Relaxed structures from a DFT study of interstitial Zn in GaAl3P4 (P-43m)

They can include metastable forms and reference structures, such as a clean host or a free molecule. Learned potentials proposed many of the starting structures, and made any amorphous part.

A periodic cell (Al18Ga6P24Zn, charge +2), relaxed in r2SCAN with forces of up to 0.14 eV/Å left:
49
Lattice="-5.4726 -5.4726 5.4726 -5.4726 5.4726 5.4726 -5.4726 0 -10.9453" pbc="T T T"
P -6.887 1.342 -6.848
Al -8.225 -2.745 -5.577
Ga -5.428 0.047 -5.547
Al -8.243 2.722 -5.491
P -9.612 -4.133 -4.136
P -6.835 -1.368 -4.131
P -4.123 1.341 -4.089
P -9.607 1.361 -4.133
Al -11.059 -2.745 -2.755
Al -10.96 2.721 -2.764
Zn -8.224 -2.766 -2.747
Al -2.737 -0.017 -2.736
Al -8.223 0.077 -2.748
Al -5.483 2.721 -2.733
P -9.613 -1.366 -1.366
P -4.099 -1.368 -1.361
P -12.322 1.341 -1.41
P -6.836 1.361 -1.365
P -9.598 4.061 -1.37
Ga -11.019 0.049 0.049
Ga -5.475 -0.01 -0.003
Al -8.203 2.722 -0.008
Al -8.22 -2.744 0.078
P -12.318 -1.415 1.343
P -6.838 -1.367 1.367
P -1.39 -1.384 1.371
P -9.559 1.343 1.351
P -4.123 1.363 1.357
P -6.861 4.09 1.365
Al -5.487 -2.749 2.725
Al -13.695 -0.101 2.721
Al -8.204 -0.014 2.737
Al -2.77 -0.012 2.709
Al -10.861 2.728 2.73
Al -5.489 2.716 2.724
P -6.862 -4.098 4.089
P -9.581 -1.384 4.078
P -4.133 -1.367 4.08
P -12.307 1.338 4.109
P -6.853 1.36 4.09
P -4.113 4.088 4.081
Ga -5.497 -0.01 5.449
Ga -5.562 5.389 5.388
Al -8.234 -2.754 5.463
Ga -10.883 -0.082 5.532
Al -8.21 2.72 5.456
P -6.874 -1.367 6.808
P -9.584 1.377 6.832
Al -8.236 -0.017 8.184

A periodic cell (Al18Ga6P24Zn), relaxed in r2SCAN:
49
Lattice="-5.4726 -5.4726 5.4726 -5.4726 5.4726 5.4726 -5.4726 0 -10.9453" pbc="T T T"
P -6.859 1.394 -6.839
Al -8.281 -2.665 -5.486
Ga -5.487 0.062 -5.462
Al -8.23 2.739 -5.46
P -9.626 -4.116 -4.116
P -6.839 -1.308 -4.108
P -9.609 1.394 -4.084
Al -10.982 -2.755 -2.773
Al -8.191 0.056 -2.759
Al -5.464 -2.668 -2.665
Al -2.747 0.033 -2.715
Al -10.977 2.741 -2.717
Al -5.486 2.739 -2.717
P -9.472 -1.48 -1.475
P -12.328 1.364 -1.356
P -4.101 -1.308 -1.317
P -6.869 1.397 -1.342
P -9.628 4.078 -1.317
Ga -10.79 -0.135 -0.153
Al -8.176 -2.757 0.032
Ga -5.496 0.04 0.031
Ga -0.047 -0.006 0.002
Al -8.227 2.745 0.036
Zn -12.246 1.268 1.296
P -9.58 -4.08 1.38
P -12.32 -1.37 1.374
P -1.401 -1.356 1.401
P -6.856 -1.34 1.389
P -9.591 1.368 1.39
P -4.126 1.405 1.387
P -6.87 4.117 1.406
Al -2.76 0.035 2.741
Al -5.496 -2.707 2.752
Al -13.762 -0.018 2.82
Al -8.226 0.007 2.769
Al -5.499 2.756 2.762
P -6.86 -4.076 4.119
P -9.593 -1.359 4.125
P -4.155 -1.304 4.096
P -6.879 1.402 4.125
P -4.132 4.111 4.123
P -12.301 1.354 4.159
Al -8.227 -2.714 5.487
Ga -10.946 -0.01 5.523
Ga -5.515 0.037 5.49
Al -8.236 2.764 5.507
P -6.869 -1.342 6.854
P -9.595 1.39 6.875
Al -8.243 0.005 8.23

A periodic cell (Al18Ga6P24Zn, charge +1, atomic moments summing to 0.5 μB), relaxed in r2SCAN:
49
Lattice="-5.4726 -5.4726 5.4726 -5.4726 5.4726 5.4726 -5.4726 0 -10.9453" pbc="T T T"
P -6.864 1.364 -6.852
Al -8.223 -2.723 -5.539
Ga -5.415 0.071 -5.532
Al -8.218 2.733 -5.481
P -9.609 -4.139 -4.134
P -6.811 -1.33 -4.134
P -9.594 1.384 -4.121
Al -11.015 -2.73 -2.746
Zn -8.205 -2.746 -2.736
Al -2.731 -0.006 -2.731
Al -8.209 0.086 -2.74
Al -10.954 2.735 -2.744
P -12.325 1.373 -1.383
P -6.828 1.383 -1.355
P -9.583 4.075 -1.363
P -4.094 -1.353 -1.35
P -9.606 -1.329 -1.346
Ga -5.465 0.005 0.006
Al -8.204 2.732 0.007
Al -8.198 -2.724 0.063
Ga -11.005 0.07 0.056
P -9.568 -4.097 1.382
P -12.309 -1.396 1.36
P -6.825 -1.352 1.382
P -1.393 -1.386 1.378
P -9.559 1.362 1.378
P -4.105 1.371 1.363
P -6.852 4.089 1.385
Al -10.939 -2.737 2.742
Al -5.476 -2.745 2.737
Al -13.683 -0.075 2.735
Al -2.754 -0.004 2.722
Al -10.876 2.744 2.744
Al -5.476 2.722 2.735
Al -8.195 -0.003 2.752
P -6.844 -4.111 4.096
P -9.556 -1.386 4.096
P -4.128 -1.352 4.091
P -12.28 1.332 4.131
P -6.844 1.372 4.108
P -4.1 4.088 4.086
Ga -5.537 5.39 5.412
Al -8.204 -2.749 5.473
Ga -10.883 -0.083 5.535
Ga -5.486 0.005 5.466
Al -8.219 2.724 5.474
P -6.855 -1.353 6.824
P -9.578 1.362 6.852
Al -8.219 -0.007 8.205

A periodic cell (Al18Ga6P24Zn, charge +2), relaxed in r2SCAN with forces of up to 0.15 eV/Å left:
49
Lattice="-5.4726 -5.4726 5.4726 -5.4726 5.4726 5.4726 -5.4726 0 -10.9453" pbc="T T T"
Al -8.112 -0.018 -8.199
P -9.494 -1.364 -6.838
P -6.762 1.36 -6.828
Al -8.148 -2.755 -5.48
Ga -10.87 -0.022 -5.468
Ga -5.397 -0.015 -5.488
Al -8.151 2.718 -5.489
P -9.497 -4.118 -4.11
P -12.241 -1.366 -4.096
P -6.747 -1.404 -4.132
P -4.04 1.321 -4.085
P -9.516 1.367 -4.117
P -12.231 4.092 -4.096
Al -10.915 -2.794 -2.786
Al -8.127 -0.015 -2.843
Al -5.431 -2.704 -2.684
Al -13.623 -0.021 -2.732
Al -2.644 -0.008 -2.715
Al -10.874 2.721 -2.741
P -14.981 -1.377 -1.362
P -9.506 -1.395 -1.379
P -3.997 -1.398 -1.363
P -12.261 1.367 -1.387
P -6.74 1.361 -1.377
P -9.515 4.095 -1.383
Al -8.132 -2.855 0
Ga -16.342 -0.022 0.008
Ga -10.994 -0.018 -0.001
Zn -8.118 -0.008 -0.02
Ga -5.279 -0.026 0.031
Al -8.128 2.823 0.003
P -12.274 -1.405 1.386
P -6.772 -1.402 1.393
P -9.513 1.359 1.381
P -4.006 1.369 1.405
P -6.751 4.097 1.399
Al -10.823 -2.707 2.695
Al -13.625 -0.009 2.733
Al -5.339 -2.803 2.798
Al -8.141 -0.015 2.845
Al -5.391 2.723 2.756
P -6.767 -4.117 4.122
P -9.515 -1.404 4.145
P -12.219 1.321 4.092
P -6.751 1.364 4.123
Al -8.116 -2.755 5.493
Ga -10.869 -0.017 5.501
Al -8.111 2.717 5.5
P -9.498 1.354 6.838

A periodic cell (Al18Ga6P24Zn, charge +1, atomic moments summing to 0.4 μB), relaxed in r2SCAN with forces of up to 0.11 eV/Å left:
49
Lattice="-5.4726 -5.4726 5.4726 -5.4726 5.4726 5.4726 -5.4726 0 -10.9453" pbc="T T T"
Al -8.154 -0.065 -8.184
P -6.838 1.366 -6.866
Al -8.203 -2.745 -5.497
Ga -10.924 -0.009 -5.484
Ga -5.483 -0.01 -5.51
Al -8.202 2.727 -5.495
P -9.57 -4.101 -4.127
P -12.293 -1.355 -4.107
P -6.829 -1.382 -4.142
P -9.567 1.364 -4.129
Al -10.939 -2.747 -2.759
Al -8.254 -0.072 -2.815
Al -10.936 2.725 -2.76
Al -13.661 0.003 -2.749
Al -2.77 0.06 -2.722
P -6.859 -4.082 -1.415
P -15.021 -1.356 -1.38
P -9.585 -1.381 -1.387
P -4.074 -1.404 -1.416
P -6.863 1.333 -1.421
P -12.306 1.371 -1.393
P -9.583 4.118 -1.411
Al -8.215 -2.739 -0.028
Ga -5.464 -0.111 -0.023
Ga -16.393 -0.011 -0.004
Ga -10.957 -0.011 -0.043
Al -8.287 2.732 -0.032
Zn -5.485 2.717 -0.035
P -9.578 -4.113 1.326
P -12.327 -1.357 1.337
P -9.595 1.351 1.339
P -6.853 -1.406 1.367
P -4.073 1.343 1.362
P -6.856 4.129 1.359
Al -10.939 -2.728 2.641
Al -5.458 -2.742 2.729
Al -13.687 0.003 2.704
Al -8.158 0.06 2.669
Al -10.945 2.732 2.7
Al -5.459 2.742 2.787
P -6.81 -4.123 4.087
P -4.103 -1.378 4.094
P -9.537 -1.34 4.063
P -6.828 1.362 4.099
Ga -10.935 0.118 5.448
Al -8.118 -2.734 5.455
Al -8.188 2.736 5.456
P -9.544 1.392 6.843
P -6.818 4.093 6.817

A periodic cell (Al18Ga6P24Zn), relaxed in r2SCAN with forces of up to 0.22 eV/Å left:
49
Lattice="-5.4726 -5.4726 5.4726 -5.4726 5.4726 5.4726 -5.4726 0 -10.9453" pbc="T T T"
Al -8.151 -0.034 -8.218
P -9.507 -1.403 -6.856
P -6.799 1.354 -6.863
Al -8.141 -2.759 -5.499
Ga -10.861 -0.053 -5.463
Ga -5.431 0.004 -5.493
Al -8.155 2.717 -5.484
P -9.514 -4.108 -4.127
P -12.257 -1.398 -4.11
P -6.783 -1.384 -4.137
P -9.51 1.344 -4.113
P -12.255 4.089 -4.13
Al -10.891 -2.765 -2.753
Al -13.616 -0.012 -2.76
Al -8.156 -0.036 -2.753
Al -2.645 -0.005 -2.793
Al -10.893 2.72 -2.773
P -3.896 -1.547 -1.545
P -9.525 -1.404 -1.398
P -14.97 -1.348 -1.353
P -6.778 1.331 -1.412
P -12.251 1.352 -1.401
P -9.557 4.129 -1.425
Zn -5.164 -0.266 -0.225
Al -8.215 2.783 -0.073
Al -8.156 -2.768 -0.032
Ga -10.916 -0.055 -0.047
Ga -16.364 0.003 -0.006
Ga -6.601 1.159 1.136
P -9.523 -4.12 1.349
P -6.775 -1.431 1.34
P -9.549 1.305 1.3
P -6.752 4.123 1.318
P -12.266 -1.4 1.358
P -4.015 1.335 1.351
Al -10.894 -2.768 2.719
Al -5.405 -2.768 2.723
Al -13.622 -0.005 2.7
Al -10.889 2.679 2.657
Al -8.199 -0.067 2.772
Al -5.375 2.761 2.774
P -6.788 -4.12 4.087
P -9.546 -1.421 4.111
P -6.746 1.304 4.127
P -12.252 1.355 4.061
Ga -10.88 0.018 5.438
Al -8.148 -2.762 5.463
Al -8.105 2.677 5.452
P -9.504 1.352 6.816

A periodic cell (Al18Ga6P24Zn, charge +2), relaxed in r2SCAN with forces of up to 0.15 eV/Å left:
49
Lattice="-5.4726 -5.4726 5.4726 -5.4726 5.4726 5.4726 -5.4726 0 -10.9453" pbc="T T T"
P -6.876 1.363 -6.876
Al -8.259 -2.845 -5.5
Zn -8.267 0.021 -5.486
Ga -5.386 -0.006 -5.489
Al -8.253 2.845 -5.496
P -9.641 -4.134 -4.113
P -6.885 -1.386 -4.124
P -9.633 1.374 -4.111
P -4.123 1.38 -4.105
Al -10.96 -2.699 -2.801
Al -2.768 -0.009 -2.752
Al -5.509 2.735 -2.75
Al -11.033 2.776 -2.718
Al -8.253 -0.005 -2.646
P -6.894 -4.106 -1.38
P -9.639 -1.392 -1.367
P -4.149 -1.362 -1.395
P -12.345 1.336 -1.406
P -6.873 1.381 -1.378
P -9.59 4.081 -1.406
Al -8.239 -2.738 -0.012
Ga -10.985 -0.003 -0.007
Ga -5.519 -0.011 -0.029
Ga -0.05 -0.003 -0.045
Al -8.241 2.73 -0.003
P -6.885 -1.359 1.345
P -9.626 1.371 1.34
P -4.17 1.377 1.33
P -6.889 4.109 1.344
P -12.342 -1.361 1.366
Al -2.786 -0.006 2.6
Al -5.565 -2.783 2.662
Al -13.711 0.005 2.72
Al -8.271 -0.011 2.704
Al -5.531 2.737 2.699
Al -10.951 2.688 2.766
P -6.887 -4.101 4.088
P -9.624 -1.368 4.078
P -4.155 -1.383 4.07
P -6.915 1.381 4.052
P -4.165 4.108 4.059
Al -8.275 -2.745 5.431
Ga -10.99 -0.013 5.446
Ga -5.651 -0.003 5.438
Al -8.271 2.73 5.438
P -6.922 -1.389 6.828
P -9.622 1.368 6.806
P -6.873 4.083 6.789
Al -8.275 0.006 8.176

A periodic cell (Al36Ga12P48Zn, charge +2), relaxed in r2SCAN:
97
Lattice="5.4726 10.9453 5.4726 5.4726 5.4726 -10.9453 -5.4726 10.9453 -5.4726" pbc="T T T"
P 1.354 15.033 -12.302
Ga -0.002 10.948 -10.946
Al 2.738 13.667 -10.946
Ga -0.006 16.417 -10.945
Al 2.74 19.157 -10.843
P 4.083 9.597 -9.593
P 1.368 12.318 -9.578
P 4.09 15.047 -9.571
P -1.37 15.051 -9.584
P 1.357 17.775 -9.561
P 4.119 20.538 -9.557
Al 5.37 8.216 -8.211
Al 2.717 10.947 -8.208
Al -0.001 13.686 -8.226
Al 5.476 13.694 -8.202
Al 2.742 16.423 -8.195
Al 0.006 19.162 -8.197
Al 5.477 19.154 -8.193
Al 2.736 21.892 -8.191
Al 5.469 24.61 -8.212
P -1.36 12.307 -6.863
P 4.096 12.323 -6.858
P 4.083 6.834 -6.832
P 1.362 9.578 -6.844
P 6.827 9.596 -6.828
P 1.374 15.036 -6.846
P 6.84 15.053 -6.839
P 4.105 17.79 -6.84
P 1.368 20.524 -6.837
P 6.839 20.526 -6.84
P 4.1 23.264 -6.839
Al -2.738 13.688 -5.575
Ga -0.001 5.475 -5.475
Al 2.72 8.213 -5.474
Ga 0 10.944 -5.479
Al 2.748 13.689 -5.466
Al 8.203 13.692 -5.471
Ga 5.473 16.422 -5.47
Ga 0.075 16.493 -5.541
Al 2.743 19.16 -5.476
Al 8.191 19.154 -5.473
Ga 5.404 11.021 -5.398
P 1.368 6.845 -4.105
P -1.356 9.56 -4.12
P 4.1 9.564 -4.099
P -4.118 12.307 -4.118
P 1.384 12.302 -4.117
P 6.854 12.324 -4.092
P 9.57 15.049 -4.091
P -1.355 15.067 -4.119
P 4.109 15.052 -4.105
P 1.381 17.796 -4.092
P 6.838 17.79 -4.103
P 4.105 20.523 -4.11
Al 2.738 5.474 -2.755
Al 2.736 21.89 -2.757
Al 0.001 8.195 -2.735
Al -2.736 10.845 -2.737
Al 2.75 10.95 -2.73
Zn -2.734 13.681 -2.733
Al 0.102 13.684 -2.733
Al 5.469 13.688 -2.729
Al 2.755 16.42 -2.737
Al 8.188 16.417 -2.737
Al 0.002 19.165 -2.742
Al 5.468 19.157 -2.741
P 1.353 4.123 -1.39
P -1.375 6.841 -1.376
P 4.088 6.85 -1.377
P 1.375 9.574 -1.382
P -1.353 12.301 -1.354
P 4.105 12.317 -1.369
P 1.389 15.065 -1.354
P 6.837 15.05 -1.368
P -1.355 17.808 -1.356
P 4.107 17.792 -1.373
P 1.383 20.521 -1.376
Ga -0.008 5.479 -0.008
Al 2.743 8.221 0.003
Ga 5.475 10.949 0
Al 2.753 13.681 0.004
Al 8.205 13.684 -0.005
Ga 0.005 16.421 0.005
Al 2.734 19.137 -0.004
Ga 0.077 10.876 0.077
P 1.354 6.861 1.354
P 4.107 9.581 1.367
P 1.381 12.325 1.38
P 6.842 12.318 1.364
P 4.106 15.053 1.366
P 1.371 17.784 1.371
Al 2.737 5.574 2.737
Al 2.74 10.934 2.74
Al 5.471 13.68 2.718
Al 2.734 16.407 2.734
P 4.095 12.331 4.095
Ga 5.4 10.878 5.4

A periodic cell (Al36Ga12P48Zn), relaxed in r2SCAN with forces of up to 0.13 eV/Å left:
97
Lattice="5.4726 10.9453 5.4726 5.4726 5.4726 -10.9453 -5.4726 10.9453 -5.4726" pbc="T T T"
Al 2.734 16.408 -13.679
P 1.369 15.038 -12.318
P 4.094 17.778 -12.311
Al 2.745 13.674 -10.952
Ga 0.003 16.412 -10.95
Ga 0.004 10.969 -10.948
Al 2.736 19.148 -10.944
Ga 5.479 21.872 -10.935
P 4.11 9.569 -9.588
P 1.381 12.318 -9.573
P -1.362 15.039 -9.585
P 4.11 15.035 -9.58
P 1.373 17.776 -9.578
P 4.109 20.512 -9.578
P 6.836 23.252 -9.572
Al 5.491 13.627 -8.266
Al 5.473 8.2 -8.214
Al 2.756 10.947 -8.218
Al -2.742 10.951 -8.208
Al 0.002 13.675 -8.209
Al 2.734 16.399 -8.212
Al 5.482 19.153 -8.208
Al 2.748 21.895 -8.234
Al 8.207 21.883 -8.209
Al 5.469 24.621 -8.213
Al 0.03 8.258 -8.149
P 7 14.892 -7.002
P 4.112 12.321 -6.854
P 4.106 17.78 -6.87
P 1.349 20.55 -6.894
P 4.095 23.263 -6.851
P 4.103 6.836 -6.847
P 1.399 9.611 -6.811
P 6.84 9.568 -6.844
P -1.371 12.311 -6.844
P 1.363 15.047 -6.838
P 6.838 20.524 -6.836
Zn 5.728 16.174 -5.69
Al 2.748 8.201 -5.469
Ga 5.475 10.946 -5.479
Ga -0.005 10.955 -5.459
Al 8.258 13.626 -5.487
Al -2.739 13.668 -5.476
Al 2.733 13.675 -5.481
Ga -0.025 16.41 -5.476
Al 2.673 19.214 -5.51
Al 8.215 19.151 -5.483
Ga 0.001 5.469 -5.449
Al -2.745 8.209 -5.45
Ga 4.302 17.584 -4.322
P 1.38 6.842 -4.099
P -1.367 9.577 -4.1
P 4.106 9.576 -4.109
P -4.102 12.305 -4.104
P 1.372 12.315 -4.101
P 6.846 12.32 -4.113
P -1.372 15.027 -4.108
P 4.106 15.024 -4.111
P 9.577 15.036 -4.116
P 1.331 17.779 -4.105
P 6.874 17.781 -4.106
P 4.107 20.561 -4.108
Al 5.468 8.197 -2.756
Al 2.739 5.454 -2.746
Al 0.005 8.205 -2.738
Al 2.738 10.941 -2.738
Al -0.011 13.66 -2.735
Al 5.479 13.681 -2.736
Al -2.732 16.397 -2.743
Al 2.681 16.377 -2.675
Al 8.216 16.4 -2.735
Al -0.012 19.147 -2.736
P 1.372 4.077 -1.391
P -1.365 6.834 -1.38
P 4.1 6.834 -1.392
P 1.372 9.575 -1.371
P 4.105 12.316 -1.378
P 6.836 15.052 -1.365
P -1.34 17.743 -1.377
P 1.368 20.514 -1.371
P 1.343 14.999 -1.333
P 4.095 17.786 -1.323
Ga 0.008 5.447 -0.027
Al 2.743 8.199 -0.015
Ga 0.002 10.94 0.002
Ga 5.481 10.949 -0.024
Al 2.745 13.656 0.011
Al 8.207 13.678 -0.002
P 1.385 6.798 1.327
P 4.14 9.566 1.325
P 1.376 12.303 1.376
P 6.841 12.307 1.358
P 4.098 15.04 1.372
Al 2.788 10.926 2.682
Al 5.47 13.664 2.723
P 4.1 12.305 4.088
Ga 5.471 10.942 5.469

A periodic cell (Al36Ga12P48Zn, charge +1, atomic moments summing to 0.5 μB), relaxed in r2SCAN:
97
Lattice="5.4726 10.9453 5.4726 5.4726 5.4726 -10.9453 -5.4726 10.9453 -5.4726" pbc="T T T"
P 1.356 15.039 -12.304
Ga 0.003 10.952 -10.948
Al 2.742 13.677 -10.942
Ga -0.001 16.427 -10.942
Al 2.737 19.166 -10.859
P 4.087 9.598 -9.588
P 1.372 12.321 -9.581
P 4.103 15.043 -9.568
P -1.366 15.056 -9.582
P 1.361 17.79 -9.558
P 4.113 20.545 -9.559
Al 0 8.217 -8.21
Al 5.391 8.221 -8.209
Al 2.724 10.956 -8.204
Al 0.01 13.692 -8.224
Al 5.472 13.688 -8.192
Al 2.754 16.424 -8.21
Al 5.477 19.159 -8.199
Al 2.731 21.903 -8.195
Al 5.466 24.62 -8.214
P -1.36 12.319 -6.862
P 1.39 15.052 -6.866
P 4.086 6.844 -6.834
P 1.367 9.583 -6.84
P 6.814 9.612 -6.813
P 4.086 12.33 -6.843
P 6.84 15.062 -6.841
P 4.101 17.799 -6.844
P 1.369 20.53 -6.839
P 6.843 20.531 -6.844
P 4.102 23.269 -6.84
Al -2.736 13.695 -5.557
Al 2.736 2.743 -5.474
Ga -0.002 5.48 -5.471
Al 2.724 8.218 -5.464
Ga 0.003 10.954 -5.478
Al 2.743 13.702 -5.475
Al 8.19 13.687 -5.471
Ga 5.471 16.429 -5.473
Ga 0.079 16.483 -5.545
Al 2.75 19.176 -5.474
Al 8.198 19.157 -5.476
Ga 5.405 11.011 -5.397
P 1.367 6.848 -4.103
P -1.357 9.567 -4.119
P 4.081 9.581 -4.086
P -4.125 12.297 -4.129
P 1.388 12.315 -4.115
P 6.84 12.335 -4.082
P 9.558 15.041 -4.099
P -1.337 15.084 -4.136
P 4.109 15.058 -4.107
P 1.393 17.807 -4.108
P 6.841 17.796 -4.103
P 4.113 20.535 -4.104
Al 2.743 5.483 -2.751
Al 0.006 19.16 -2.757
Al -2.736 5.476 -2.738
Al 0.006 8.205 -2.734
Al 5.471 8.231 -2.731
Al -2.736 10.86 -2.737
Al 2.738 10.952 -2.719
Zn -2.732 13.694 -2.737
Al 0.089 13.693 -2.738
Al 5.474 13.704 -2.725
Al 2.752 16.43 -2.744
Al 8.196 16.421 -2.74
Al 2.735 21.893 -2.75
P 1.358 4.126 -1.39
P -1.369 6.848 -1.372
P 4.104 6.858 -1.389
P 1.381 9.569 -1.371
P 4.105 12.327 -1.373
P 1.388 15.072 -1.361
P 6.844 15.064 -1.362
P -1.363 17.815 -1.366
P 4.106 17.796 -1.372
P 1.376 20.514 -1.388
P -1.345 12.298 -1.346
Ga 0 5.482 -0.001
Al 2.756 8.215 -0.001
Ga 5.475 10.956 -0.003
Al 2.749 13.687 0.001
Ga -0.001 16.428 -0.003
Al 2.733 19.147 -0.008
Ga 0.063 10.884 0.061
P 1.361 6.866 1.359
P 4.107 9.589 1.365
P 1.379 12.332 1.376
P 6.845 12.322 1.367
P 4.103 15.058 1.369
P 1.367 17.791 1.366
Al 2.737 5.552 2.733
Al 2.738 10.946 2.736
Al 5.471 13.684 2.724
P 4.097 12.329 4.096
Ga 5.415 10.877 5.414

A periodic cell (Al18Ga6P24Zn, charge +1, atomic moments summing to 0.4 μB), relaxed in r2SCAN with forces of up to 0.11 eV/Å left:
49
Lattice="-5.4726 -5.4726 5.4726 -5.4726 5.4726 5.4726 -5.4726 0 -10.9453" pbc="T T T"
P -6.816 1.374 -6.851
Al -8.189 -2.717 -5.483
Ga -10.933 -0.093 -5.482
Ga -5.458 0.013 -5.467
Al -8.12 2.768 -5.489
P -9.549 -4.06 -4.098
P -6.824 -1.36 -4.119
P -9.538 1.359 -4.1
Al -2.753 0.023 -2.758
Al -10.934 -2.721 -2.738
Al -5.47 -2.726 -2.747
Al -8.153 -0.05 -2.696
Al -10.93 2.75 -2.677
P -6.843 -4.08 -1.383
P -9.58 -1.359 -1.367
P -4.117 -1.335 -1.397
P -12.304 1.377 -1.364
P -6.843 1.386 -1.379
P -9.559 4.139 -1.369
Al -8.211 -2.725 -0.01
Ga -10.927 0.008 0.002
Ga -5.489 0.011 -0.021
Al -8.213 2.748 -0.012
P -6.838 -1.359 1.344
P -4.109 1.38 1.34
P -6.866 4.135 1.347
P -9.579 -4.08 1.358
P -12.299 -1.336 1.378
P -1.387 -1.333 1.37
P -9.574 1.386 1.358
Al -5.483 2.76 2.647
Al -10.947 -2.726 2.728
Al -5.479 -2.72 2.709
Al -13.67 0.023 2.733
Al -8.254 -0.042 2.677
Al -2.772 0.075 2.76
P -6.87 -4.057 4.067
P -9.595 -1.356 4.097
P -4.076 -1.385 4.064
P -6.868 1.352 4.068
Ga -10.968 0.009 5.442
Ga -5.476 -5.33 5.458
Al -8.226 -2.715 5.455
Zn -5.471 2.736 5.462
Al -8.29 2.751 5.451
P -6.856 -1.385 6.847
P -9.602 1.371 6.821
Al -8.166 0.077 8.15
P -9.558 -1.319 9.542

A periodic cell (Al18Ga6P24Zn, charge +1, atomic moments summing to 0.4 μB), relaxed in r2SCAN:
49
Lattice="-5.4726 -5.4726 5.4726 -5.4726 5.4726 5.4726 -5.4726 0 -10.9453" pbc="T T T"
P -6.861 -1.351 -9.543
P -6.859 1.388 -6.827
Al -8.312 -2.638 -5.52
Ga -5.49 0.044 -5.455
Al -8.242 2.75 -5.469
P -9.596 -4.111 -4.107
P -6.847 -1.348 -4.101
P -9.602 1.388 -4.088
Al -10.983 -2.75 -2.758
Al -8.2 0.045 -2.75
Al -2.734 0.038 -2.717
Al -10.974 2.742 -2.722
Al -5.477 2.75 -2.706
Al -5.427 -2.641 -2.638
P -9.493 -1.458 -1.458
P -4.08 -1.3 -1.307
P -12.335 1.365 -1.344
P -6.864 1.39 -1.35
P -9.637 4.069 -1.305
Ga -10.807 -0.137 -0.138
Al -8.191 -2.751 0.03
Ga -5.494 0.04 0.033
Ga -0.029 -0.01 -0.002
Al -8.218 2.745 0.033
Zn -12.254 1.283 1.302
P -9.589 -4.084 1.386
P -12.326 -1.356 1.379
P -6.863 -1.343 1.378
P -9.601 1.367 1.388
P -4.125 1.405 1.384
P -6.866 4.122 1.393
Al -5.504 -2.716 2.74
Al -2.755 0.041 2.735
Al -13.783 -0.048 2.84
Al -8.227 -0.001 2.772
Al -5.5 2.752 2.752
P -6.849 -4.076 4.127
P -9.585 -1.364 4.127
P -4.166 -1.297 4.076
P -12.309 1.361 4.125
P -6.877 1.399 4.118
P -4.133 4.107 4.115
Al -8.221 -2.718 5.493
Ga -10.939 -0.011 5.503
Ga -5.516 0.038 5.489
Al -8.221 2.756 5.509
P -6.861 -1.343 6.859
P -9.595 1.39 6.865
Al -8.251 -0.002 8.227

A periodic cell (Al18Ga6P24Zn, charge +1, atomic moments summing to 0.5 μB), relaxed in r2SCAN with forces of up to 0.12 eV/Å left:
49
Lattice="-5.4726 -5.4726 5.4726 -5.4726 5.4726 5.4726 -5.4726 0 -10.9453" pbc="T T T"
P -6.814 -1.346 -9.556
Al -8.199 -0.007 -8.187
P -9.557 -1.389 -6.839
P -6.837 1.366 -6.843
Ga -10.927 -5.46 -5.459
Al -8.202 -2.752 -5.467
Ga -5.48 0.002 -5.48
Al -8.211 2.723 -5.479
Ga -10.887 -0.077 -5.413
P -9.571 -4.11 -4.104
P -12.321 -1.389 -4.092
P -6.854 -1.348 -4.117
P -9.573 1.365 -4.1
Al -10.942 -2.752 -2.739
Al -5.548 -2.73 -2.748
Al -13.672 -0.005 -2.739
Al -8.223 -0.005 -2.739
Al -2.735 0.092 -2.73
Al -10.948 2.718 -2.731
P -6.858 -4.102 -1.371
P -9.567 -1.391 -1.386
P -15.035 -1.346 -1.351
P -12.323 1.356 -1.372
P -6.847 1.374 -1.385
P -9.594 4.121 -1.387
P -4.132 -1.337 -1.348
Ga -11.001 -0.083 -0.063
Al -8.218 2.75 -0.073
Al -8.22 -2.741 -0.004
Ga -5.526 0.071 0.057
P -9.607 1.336 1.336
P -6.82 4.143 1.346
P -9.595 -4.091 1.361
P -12.336 -1.387 1.37
P -6.832 -1.399 1.361
P -4.083 1.368 1.387
Al -10.955 -2.729 2.729
Al -5.459 -2.737 2.745
Al -8.204 -0.075 2.73
Al -13.685 -0.002 2.722
Zn -8.211 2.737 2.741
Al -5.4 2.75 2.747
P -6.821 -4.085 4.124
P -9.576 -1.389 4.105
P -6.813 1.338 4.126
Ga -10.889 0.065 5.418
Al -8.205 -2.738 5.479
Al -8.188 2.756 5.544
P -9.564 1.381 6.846

A periodic cell (Al18Ga6P24Zn, charge +2), relaxed in HSE06:
49
Lattice="-5.4726 -5.4726 5.4726 -5.4726 5.4726 5.4726 -5.4726 0 -10.9453" pbc="T T T"
P -6.887 1.345 -6.849
Al -8.231 -2.742 -5.586
Ga -5.427 0.049 -5.548
Al -8.242 2.724 -5.491
P -9.606 -4.133 -4.131
P -6.836 -1.373 -4.131
P -4.124 1.346 -4.089
P -9.606 1.364 -4.133
Al -11.065 -2.743 -2.757
Al -8.223 0.084 -2.75
Al -10.964 2.722 -2.767
Zn -8.222 -2.761 -2.748
Al -2.738 -0.015 -2.739
Al -5.486 2.723 -2.732
P -9.608 -1.371 -1.367
P -4.093 -1.367 -1.361
P -12.323 1.346 -1.407
P -6.841 1.362 -1.365
P -9.6 4.057 -1.37
Ga -11.018 0.049 0.048
Ga -5.476 -0.011 -0.004
Al -8.202 2.724 -0.006
Al -8.215 -2.744 0.088
P -12.32 -1.412 1.345
P -6.84 -1.365 1.373
P -1.392 -1.385 1.367
P -9.559 1.345 1.351
P -4.119 1.36 1.355
P -6.86 4.087 1.37
Al -5.487 -2.752 2.723
Al -13.696 -0.109 2.725
Al -8.205 -0.01 2.741
Al -2.768 -0.013 2.707
Al -10.851 2.73 2.732
Al -5.485 2.711 2.723
P -6.862 -4.101 4.088
P -9.58 -1.386 4.078
P -4.135 -1.366 4.074
P -12.309 1.34 4.105
P -6.853 1.363 4.093
P -4.111 4.086 4.078
Ga -5.56 5.389 5.387
Al -8.234 -2.756 5.461
Ga -10.884 -0.085 5.532
Ga -5.497 -0.01 5.45
Al -8.213 2.716 5.459
P -6.878 -1.368 6.809
P -9.585 1.371 6.833
Al -8.235 -0.015 8.186
